r2SCAN+rVV10 predicts that RuCp2 adsorbed on bare α-Al2O3(1-102) (molecularly adsorbed at 0.82 per nm²) has a shortest nonbonded distance from C of the adsorbed species to Al of the substrate surface of 2.89 Å, a maximum change in Ru–C bond length upon adsorption of 0.014 Å and a largest change in carbon-carbon bond length on adsorption of 0.010 Å.